Simulation summary

PBEsol ΔSCF on r2SCAN+rVV10 geometries predicts that a C atom (bonded to 3 H and C; one of 6 alike) of intact adsorbed Ga(iPr)3 on (101) face of alpha-cristobalite SiO₂ carrying 4.9 hydroxyls per square nanometre as single silanols (areal coverage of 0.61 per square nanometer) (remark: its lab check passed, but had no case like this) has a C 1s BE (vs. E_vac of the adsorbate-free surface, one-point calibration to experiment) of 289.36 eV.

PBEsol ΔSCF on r2SCAN+rVV10 geometries gives a C atom (in a molecule with no bond to the surface; bonded to 3 H and C; one of 2 alike) of intact adsorbed Ru(EtCp)2 on amorphous HfO₂ surface at a coverage of 6.7 OH per nm² (areal coverage of 0.84 per square nanometer) (remark: its lab check passed, but had no case like this; one small patch, and a learned potential made the glass) a C 1s BE (vs. E_vac of the adsorbate-free surface, one-point calibration to experiment) of 289.10 eV.